We ran r2SCAN on r2SCAN+rVV10 geometries on a surface Ta atom (bonded to H and 10 Ta; level with the adsorbate-free surface's top heavy atom; one of 5 alike) beside reacted Si2H6 (split into H2Si2 (on Ta) and 4 × H (on Ta)) on bare Ta(110) (coverage 0.81 per nm²) (remark: other products may be lower) and found that its Bader charge on Ta in the ground state is 0.10 e, its Bader charge of Ta with the core hole (hole charge included) is -0.61 e and its spread of the Ta 4f7/2 initial-state shifts across like atoms (highest minus lowest) is 0.27 eV.